| compound | symmetry | functional | maximum atom-resolved spin moment [μ_B] |
|---|---|---|---|
| CuTi2O5 | C2/c | HLE16 | 0.433 |